DFT results

- AlIr in Pm-3m, random distribution of interstitial hydrogen, 11.8 defects per 100 lattice sites, static lattice, directionally averaged: r2SCAN + Kubo-Greenwood on PBEsol geometries (remark: not checked against measurements; over 15% unsure, as the sampled cells differ; spin-orbit coupling, which is left out, would probably raise it; a cell changed shape, which a film might not allow; not fully relaxed) residual resistivity 48.0 μΩ cm, residual resistivity per defect concentration 4.1 μΩ cm per % of sites
- AlAu in P2_1/m, anti-site disordering, direction-averaged, atomic motion neglected, long-range order 0.76, ordered limit 1, random limit 0: r2SCAN + Kubo-Greenwood on PBEsol geometries (remark: not checked against measurements; the perfect host distorts too; a cell changed shape, which a film might not allow) residual resistivity 59.3 μΩ cm
- Ti in P6_3/mmc, random distribution of interstitial carbon, 3.1 defects per 100 lattice sites, static lattice, directionally averaged: LDA + Kubo-Greenwood on PBEsol geometries (remark: not checked against measurements; the extrapolation to zero broadening is over 20% unsure; may be somewhat high, as the method gives the perfect crystal a resistivity too) residual resistivity 44.5 μΩ cm, residual resistivity per defect concentration 14 μΩ cm per % of sites
- IrSi in Pnma, randomly located iridium vacancy defects (V_Ir), 6% of Ir sites, equivalent to 3.0 per 100 total lattice sites, no thermal vibrations, isotropic average: LDA + Kubo-Greenwood on PBEsol geometries (remark: not checked against measurements; part may come from the host's own distortion) residual resistivity 124 μΩ cm, residual resistivity per defect concentration 41 μΩ cm per % of sites
- TiSi2 in Fddd, anti-site disordering, direction-averaged, atomic motion neglected, long-range order 0.89, ordered limit 1, random limit 0: r2SCAN + Kubo-Greenwood on PBEsol geometries (remark: not checked against measurements) residual resistivity 97.7 μΩ cm
- HfN in Fm-3m, random substitution of nitrogen by chlorine, 24% of N sites, equivalent to 12.0 per 100 total lattice sites, no thermal vibrations, isotropic average: LDA + Kubo-Greenwood on PBEsol geometries (remark: not checked against measurements; over 15% unsure, as the sampled cells differ; the lattice partly rebuilt itself on relaxing; a cell changed shape, which a film might not allow; not fully relaxed) residual resistivity 103 μΩ cm, residual resistivity per defect concentration 8.6 μΩ cm per % of sites
- CoSi2 in Fm-3m, randomly placed Co vacancies, 12.1 per 100 lattice sites, or 36% of the Co sites, atoms at rest, averaged over directions: r2SCAN + Kubo-Greenwood on PBEsol geometries (remark: not checked against measurements) residual resistivity 104 μΩ cm, residual resistivity per defect concentration 8.6 μΩ cm per % of sites
- Ru in P6_3/mmc, random substitution of ruthenium by aluminum, 3.1 defects per 100 lattice sites, static lattice, directionally averaged: LDA + Kubo-Greenwood on PBEsol geometries (remark: not checked against measurements) residual resistivity 19.8 μΩ cm, residual resistivity per defect concentration 6.3 μΩ cm per % of sites
- Mo3Si in Pm-3n, randomly located silicon vacancy defects (V_Si), 48% of Si sites, equivalent to 12.0 per 100 total lattice sites, no thermal vibrations, isotropic average: LDA + Kubo-Greenwood on PBEsol geometries (remark: not checked against measurements) residual resistivity 85.9 μΩ cm, residual resistivity per defect concentration 7.2 μΩ cm per % of sites
- NiSi in Pnma, random distribution of interstitial hydrogen, 12.0 defects per 100 lattice sites, static lattice, directionally averaged: PBEsol + Kubo-Greenwood (remark: not checked against measurements; over 15% unsure, as the sampled cells differ; the extrapolation to zero broadening is over 20% unsure) residual resistivity 8.9 μΩ cm, residual resistivity per defect concentration 0.74 μΩ cm per % of sites
- Ni2Al3 in P-3m1, randomly placed interstitial O atoms, 12.0 per 100 lattice sites, begun on the site that a DFT search chose, atoms at rest, averaged over directions: r2SCAN + Kubo-Greenwood on PBEsol geometries (remark: not checked against measurements; the interstitials may not be on their most stable site; another site could change it twofold or more; many interstitials left their starting site; not fully relaxed) residual resistivity 141 μΩ cm, residual resistivity per defect concentration 12 μΩ cm per % of sites
- Rh in Fm-3m, random distribution of interstitial boron, 5.8 defects per 100 lattice sites, static lattice, directionally averaged: LDA + Kubo-Greenwood on PBEsol geometries (remark: not checked against measurements) residual resistivity 8.6 μΩ cm, residual resistivity per defect concentration 1.5 μΩ cm per % of sites
- RuSi in Pm-3m, randomly located ruthenium vacancy defects (V_Ru), 6% of Ru sites, equivalent to 2.8 per 100 total lattice sites, no thermal vibrations, isotropic average: PBEsol + Kubo-Greenwood (remark: not checked against measurements; the extrapolation to zero broadening is over 20% unsure) residual resistivity 14.7 μΩ cm, residual resistivity per defect concentration 5.2 μΩ cm per % of sites
- TiN in Fm-3m, random substitution of nitrogen by chlorine, 12% of N sites, equivalent to 5.8 per 100 total lattice sites, no thermal vibrations, isotropic average: PBEsol + Kubo-Greenwood (remark: not checked against measurements) residual resistivity 55.0 μΩ cm, residual resistivity per defect concentration 9.5 μΩ cm per % of sites
- PtSi in Pnma, randomly located platinum vacancy defects (V_Pt), 12% of Pt sites, equivalent to 6.0 per 100 total lattice sites, no thermal vibrations, isotropic average: PBEsol + Kubo-Greenwood (remark: not checked against measurements; the perfect host distorts too; part may come from the host's own distortion) residual resistivity 139 μΩ cm, residual resistivity per defect concentration 23 μΩ cm per % of sites
- TaC in Fm-3m, random substitution of carbon by nitrogen, 12% of C sites, equivalent to 5.8 per 100 total lattice sites, no thermal vibrations, isotropic average: r2SCAN + Kubo-Greenwood on PBEsol geometries (remark: not checked against measurements) residual resistivity 13.2 μΩ cm, residual resistivity per defect concentration 2.3 μΩ cm per % of sites
- AlRu in Pm-3m, random distribution of interstitial nitrogen, 6.1 defects per 100 lattice sites, static lattice, directionally averaged: PBEsol + Kubo-Greenwood (remark: not checked against measurements) residual resistivity 28.6 μΩ cm, residual resistivity per defect concentration 4.7 μΩ cm per % of sites
- Mo5Si3 in I4/mcm, anti-site disordering, direction-averaged, atomic motion neglected, long-range order 0.76, ordered limit 1, random limit 0: PBEsol + Kubo-Greenwood (remark: not checked against measurements; may be somewhat high, as the method gives the perfect crystal a resistivity too) residual resistivity 136 μΩ cm
- Al3Pt2 in P-3m1, randomly located aluminum vacancy defects (V_Al), 10% of Al sites, equivalent to 6.0 per 100 total lattice sites, no thermal vibrations, isotropic average: PBEsol + Kubo-Greenwood (remark: not checked against measurements; spin-orbit coupling, which is left out, would probably raise it) residual resistivity 45.4 μΩ cm, residual resistivity per defect concentration 7.6 μΩ cm per % of sites
- amorphous Ti54B36N10, melt-quenched, atoms at rest: PBEsol + Kubo-Greenwood (remark: the same calculation in r2SCAN missed its lab check on glasses; some light atoms bonded to each other; a learned potential made the glass) residual resistivity 208 μΩ cm
- HfSi2 in Cmcm, random substitution of silicon by hafnium, 9% of Si sites, equivalent to 5.9 per 100 total lattice sites, no thermal vibrations, isotropic average: PBEsol + Kubo-Greenwood (remark: not checked against measurements; many defects may have changed form on relaxing; a cell changed shape, which a film might not allow) residual resistivity 170 μΩ cm, residual resistivity per defect concentration 29 μΩ cm per % of sites
- WSi2 in I4/mmm, random distribution of interstitial hydrogen, 12.2 defects per 100 lattice sites, static lattice, directionally averaged: r2SCAN + Kubo-Greenwood on PBEsol geometries (remark: not checked against measurements; the host has few or slow carriers, so it may be off severalfold) residual resistivity 15.2 μΩ cm, residual resistivity per defect concentration 1.2 μΩ cm per % of sites
- AlCu3 in Pmmn, randomly located aluminum vacancy defects (V_Al), 25% of Al sites, equivalent to 6.2 per 100 total lattice sites, no thermal vibrations, isotropic average: LDA + Kubo-Greenwood on PBEsol geometries (remark: not checked against measurements) residual resistivity 19.4 μΩ cm, residual resistivity per defect concentration 3.1 μΩ cm per % of sites
- AlTi in P4/mmm, randomly located aluminum vacancy defects (V_Al), 24% of Al sites, equivalent to 11.8 per 100 total lattice sites, no thermal vibrations, isotropic average: PBEsol + Kubo-Greenwood (remark: not checked against measurements; the lattice partly rebuilt itself on relaxing; a cell changed shape, which a film might not allow) residual resistivity 188 μΩ cm, residual resistivity per defect concentration 16 μΩ cm per % of sites
- NbSi2 in P6_222, randomly located silicon vacancy defects (V_Si), 9% of Si sites, equivalent to 5.8 per 100 total lattice sites, no thermal vibrations, isotropic average: PBEsol + Kubo-Greenwood (remark: not checked against measurements) residual resistivity 174 μΩ cm, residual resistivity per defect concentration 30 μΩ cm per % of sites
- W2N in I4_1/amd, randomly located tungsten vacancy defects (V_W), 9% of W sites, equivalent to 6.2 per 100 total lattice sites, no thermal vibrations, isotropic average: PBEsol + Kubo-Greenwood (remark: not checked against measurements) residual resistivity 130 μΩ cm, residual resistivity per defect concentration 21 μΩ cm per % of sites
- YSi (amorphous), melt-quenched, static structure: LDA + Kubo-Greenwood on PBEsol geometries (remark: the same calculation in r2SCAN missed its lab check on glasses; a learned potential made the glass) residual resistivity 270 μΩ cm
- NiSi2 in Fm-3m, random distribution of interstitial oxygen, 5.8 defects per 100 lattice sites, static lattice, directionally averaged: LDA + Kubo-Greenwood on PBEsol geometries (remark: not checked against measurements; not fully relaxed) residual resistivity 117 μΩ cm, residual resistivity per defect concentration 20 μΩ cm per % of sites
- Co80Si20 (amorphous), melt-quenched, begun with parallel moments, atoms at rest, two spin channels in parallel: PBEsol + Kubo-Greenwood (remark: this method missed its lab check on glasses; spin mixing could raise it; a learned potential made the glass) residual resistivity 93.5 μΩ cm
- Ir in Fm-3m, random substitution of iridium by aluminum, 12.0 defects per 100 lattice sites, static lattice, directionally averaged: LDA + Kubo-Greenwood on PBEsol geometries (remark: not checked against measurements; spin-orbit coupling, which is left out, would probably raise it) residual resistivity 50.6 μΩ cm, residual resistivity per defect concentration 4.2 μΩ cm per % of sites
- TaSi2 in P6222, randomly placed Ta atoms on Si sites, 12.2 per 100 lattice sites, or 18% of the Si sites, atoms at rest, averaged over directions: r2SCAN + Kubo-Greenwood on PBEsol geometries (remark: not checked against measurements) residual resistivity 203 μΩ cm, residual resistivity per defect concentration 17 μΩ cm per % of sites
- Rh65O35 (amorphous), melt-quenched, static structure: r2SCAN + Kubo-Greenwood on PBEsol geometries (remark: this method missed its lab check on glasses; a learned potential made the glass) residual resistivity 156 μΩ cm